Computed values

When the (0001) face of D019 Co3Pt (4.1-Å-thick slab) is calculated with TASK, the E_vac − E_F is 4.61 eV.
We ran DFT-PBEsol on the (10-10) surface of La3CSb (P63/mmc) (18.1 Å film) and found that its E_vac − E_F is 3.05 eV.
We ran TM on a (010) film of La2C2O (about 9 Å thick (on the ordered crystal's own axes)) and found that its E_vac − E_F is 2.14 eV.
We ran DFT-PBEsol on the (001) face of cubic W4AlSe8 (F-43m) (15.2-Å-thick slab) and found that its E_vac − E_F is 4.66 eV.